Computed values

Formula & Space group & System & Theory & Work function φ [eV] \\
\hline
monoclinic Y₂C₂Te (112̄) & C2/m & - & r²SCAN & 3.0 \\
IrCuBe2 & Fm-3m & (210) surface & r²SCAN & 4.7 \\